First-principles data

r2SCAN+rVV10 run on one B atom on free-standing pristine monolayer 1H-WSe2 (remark: r2SCAN+rVV10 missed the one such barrier measured; bonds of the sheet break open; the top is no saddle, but the path's highest minimum) finished: TS energy for crossing the sheet (free-atom reference) = -2.05 eV
HSE06 run on an O vacancy near the interface of SiO2 on Si3N4 (model 2), 2.2 Å into the amorphous SiO2 from interface 1, at a site bonded to 2 Si (remark: one site in one model) finished: net spin magnetic moment in charge state 0 = 0.00 μ_B, d_min(Si–Si) across the vacancy, q = 0 = 2.58 Å
optB88-vdW//rev-vdW-DF2 run on WOF4* → WF4* + O* on Si-terminated tetragonal WSi2(112) with 14.5 preadsorbed Si atoms/nm², in-plane cell area 1.24 nm² (remark: the same calculation in rev-vdW-DF2 missed its lab check on clean surfaces' barriers; an adsorbed state may be short-lived; the search may have missed a lower arrangement of the layer; only an estimate, as no saddle converged) finished: activation barrier relative to the adsorbed reactant = 0.46 eV
r2SCAN+rVV10 on rev-vdW-DF2 geometries run on pristine Ir(111), ordered monolayer of the alkyne C8H6 (R-C≡CH → RCC* + ½ H2, R = phenyl), 2-molecule cell, 4.49 molecules/nm² (remark: not checked against measurements; a thicker slab probably binds a little more strongly) finished: reaction energy per molecule relative to the uncoated surface and gas-phase molecules (negative = favorable) = -2.26 eV
r²SCAN run on amorphous indium-zinc oxide (1:5 In:Zn), O atom (bonded to 3 Zn; to 4 Zn without the defect; 2.44 Å from the defect) at an O vacancy (charge 0; the missing O was bonded to 4 Zn; nearest metals Zn at 1.6 Å, Zn at 1.8 Å, Zn at 1.8 Å, Zn at 2.2 Å and Zn at 2.7 Å) (remark: not checked against measurements; a learned potential made the glass; it may ionize in a larger cell; with the core hole its sign may differ) finished: O 1s binding energy shift in the initial-state approximation, relative to the O mean in the pristine film = -0.01 eV, initial-state O 1s core-level shift (CLS) from the same atom's binding energy in the pristine structure = -0.01 eV
r2SCAN+rVV10 run on GaN(0001), with three F for every four top Ga atoms, after replacing 1.9 N per nm² by 3 F each, 1.05 nm² cell (remark: the polar slab has an unscreened field) finished: vacuum potential energy step change from the unmodified surface, relative to the deep-slab potential = -0.21 eV
LAK ΔSCF on r2SCAN geometries run on amorphous 2:1:2 indium-gallium-zinc oxide, Zn atom (neighbours O at 1.85, 1.86 and 1.99 Å; nearest metal Zn at 2.86 Å; 1.99 Å from the defect) at an O vacancy (charge +2; the missing O was bonded to 3 In and 1 Zn; nearest metals Zn at 2.0 Å, In at 2.2 Å, In at 2.6 Å, Zn at 2.8 Å and In at 3.2 Å) (remark: not checked against measurements; a learned potential made the glass; without the cell's charged background, about 0.2 eV higher per unit of positive charge) finished: Zn 2p XPS binding energy shift vs. the mean over Zn atoms in the defect-free film = 0.68 eV
optB86b-vdW on r2SCAN geometries run on hexagonal MoP [P-6m2, #187], manganese interstitial (Mn(i)) finished: μ(Mn) = 0.73 μ_B